HSE predicts that Ta substituting for Hf in a sheet of HfSHBr (1 in 9) (remark: doubtful) has an ionization potential of 5.47 eV.

r²SCAN gives S substituting for Se (site 2 of 2) in Y6Ge2SbSe3 (space group P-1) (1 in 12) an energy of substitution of -0.19 eV.